Simulation summary

PBE gives Cs4P3Br3 (Cm) (remark: doubtful) a me* of 1.59 mₑ.
r2SCAN gives Sr2HfNbO6 (P4/mmm) a V/N of 14 Å³ per atom.
PET-MAD-S 1.6 (machine-learned potential) gives Al2NP (P3m1) (+1.2% biaxial strain in the (10-10) plane) (remark: without LO-TO splitting) a maximum zone-center phonon frequency (no LO-TO splitting) of 651 cm-1.
PBEsol gives Li5Cl4Br (I4/mmm) (external pressure of 12 GPa) a V/N of 14 Å³ per atom.
rev-vdW-DF2 predicts that Sn3GeO4 (C2/m) (external pressure of 4.5 GPa) has an a-axis length of 22.81 Å, a lattice parameter b of 4.473 Å, a length of lattice vector c of 4.972 Å, a crystal density of 6.606 g/cm3, a nearest-neighbor distance averaged over all atoms of 2.071 Å and a distance from germanium to the closest atom in its first coordination shell of 1.912 Å.
PET-MAD-S 1.6 (machine-learned potential) gives InAl2As3 (P3m1) (keeping the GaAl2As3 lattice) a modulus of rigidity (Hill average) of 33.49 GPa, a Young's modulus (Voigt–Reuss–Hill average) of 88.99 GPa, an elastic stiffness constant C11 of 137.7 GPa, an elastic stiffness constant C12 of 63.66 GPa, an elastic stiffness constant C13 of 55.96 GPa and an elastic stiffness constant C33 of 153.0 GPa.
r2SCAN predicts that a sheet of NiO8Cl2 (+1% biaxial strain in its plane) has a magnetic moment of 0.2 Bohr magnetons per atom.
GFN1-xTB (tight binding) predicts that TiO2 (Fd-3m) (biaxially strained by -2.25% in the (110) plane, cell otherwise fixed) has a strain energy of 10.53 meV atom⁻¹ and a half-trace of the in-plane stress tensor (compression negative) of -3.712 GPa.
r2SCAN gives NaCl-type KI a theoretical energy band gap of 4.6 eV. When KI (Fm-3m) is measured, the band gap is 6.3 eV.
PBE predicts that MgZnSSe (Pmm2) (ε = +2% along [001], all other strain components zero) has a nearest-neighbor distance averaged over all atoms of 2.452 Å, a distance from magnesium to the closest atom in its first coordination shell of 2.484 Å and a longest center-to-vertex distance in the Mg coordination polyhedron of 2.583 Å.
MACE-MPA-0 (machine-learned potential) predicts that Fe2NiB3 (Cmcm) (biaxially strained by -4.5% in the (001) plane, cell otherwise fixed) has a strain energy of 63.35 meV atom⁻¹ and a half-trace of the in-plane stress tensor (compression negative) of -34.52 GPa.
PBEsol predicts that CsCuO2 (Cmcm) (+1.5% (001) biaxial strain) (remark: doubtful) has a directionally averaged hole effective mass (harmonic mean) of 2.258 mₑ.
PBE+D3(BJ) predicts that GeSiC2 (P-6m2) (at 8 GPa) has a V/N of 13 Å³ per atom.
rev-vdW-DF2 gives BN (Fmm2) (-2.4% (010) biaxial strain) an a-axis length of 2.452 Å, a lattice parameter b of 6.541 Å, a length of lattice vector c of 4.240 Å, a crystal density of 2.424 g/cm3, a nearest-neighbor distance averaged over all atoms of 1.414 Å and a distance from nitrogen to the closest atom in its first coordination shell of 1.414 Å. When unstrained BN (zincblende, F-43m) is measured, the density is 3.45 g/cm³ (298 K).
PBEsol predicts that La2ScTiO6 (Pm) has an average of the 5 shortest interatomic distances from the Ti site of 1.969 Å.
PBEsol gives GeSnSi4N8 (P1) a me* of 0.35 mₑ.